First-principles data

An N atom (in C12H29HfN3; bonded to 2 C and Hf; N-C 1.46 Å, N-Hf 2.02 Å; one of 2 alike) of the adsorbed product of the step O-Hf(NEt2)3* + H → O-Hf(NEt2)2(NEtCHMe)* + H2 (earlier: Hf(NEt2)4 binds at O-H and loses NEt2 as HNEt2) on α-cristobalite SiO₂(101) with 4.9 Q³ silanols/nm² (coverage 0.61 × 10¹⁴ cm⁻²) was studied in PBEsol ΔSCF on r2SCAN+rVV10 geometries (remark: not checked against measurements; the product may have lower forms), where its core-level N 1s binding-energy shift (relative to N bonded to 2 C and Hf in gaseous Hf(NEt2)4) equals 0.18 eV. Within HSE06 ΔSCF on r2SCAN geometries, Sb on N's site in β-Si3N4 (P63/m) (charge 0, on the N site with 3 Si at 1.73 to 1.74 Å, atom: N with 3 Si at 1.76 Å, 4.8 Å from the defect) (remark: such values missed their lab check) is found to have a ΔEB(N 1s) relative to the same site in the perfect lattice of 0.34 eV and a ΔEB(N 1s) relative to the perfect-crystal N site average of 0.44 eV.